formula, case, theory, Δd_12 [%]
"hcp Ru(11-21) with a flat, clean surface", (1×1) surface cell, r²SCAN, -14.4